DFT results

a free-standing (011) film of 8 cation layers cut from polar orthorhombic (Pca21) Hf0.5Zr0.5O2, polar axis c, Hf and Zr in alternate planes, with 3 H2O taken up on each face and 1 × (H⁺ taken off on the positive face and H⁺ added on the negative face) per 37 Å² cell; LDA on r2SCAN+rVV10 geometries (remark: not checked against measurements); γ_surf (mean of both faces, relative to the crystal and free H2O at 0 K) -0.45 J/m²; ΔE vs. bulk m-phase (P21/c) and free H2O at 0 K -88.8 meV per cation; energy of the parent bulk crystal relative to the bulk monoclinic (P21/c) phase 43.3 meV per cation
a free-standing (-111) film of 5 cation layers cut from monoclinic (P21/c) HfO2, with 1 × (O replaced by 2 F) on each face per 44 Å² cell; LDA on r2SCAN+rVV10 geometries (remark: not checked against measurements); γ_surf (mean of both faces, relative to the crystal and free HF and H2O at 0 K) 0.45 J/m²; formation energy relative to bulk monoclinic P21/c and gas-phase HF and H2O at 0 K 123.2 meV per cation; E_sub per substitution of 2 F for one O on the pristine slab, using HF and producing H2O (negative when energetically favoured) -2.565 eV; absolute vacuum-level difference between the two surfaces 0.00 eV
vacuum-separated ZrO2 (101) slab containing 8 cation planes and constructed from the non-centrosymmetric orthorhombic structure (space group Pca2_1), polar axis ∥ c, biaxial strain ε = +3%, 1 × (OH⁻ on the +P face, H⁺ on the −P face) added per 39 Å² surface cell; LDA on r2SCAN+rVV10 geometries (remark: not checked against measurements); γ_surf (mean of both faces, relative to the equally strained crystal and free H2O at 0 K) 1.25 J/m²; energy relative to the bulk monoclinic (P21/c) phase without strain and free H2O at 0 K 522.2 meV per cation; excess energy of the equally strained parent bulk over the zero-strain bulk monoclinic polymorph (P21/c) 140.1 meV per cation; reaction energy relative to the bare film per pair of charges added to the surfaces, with uptake of H2O (negative if favorable) -2.189 eV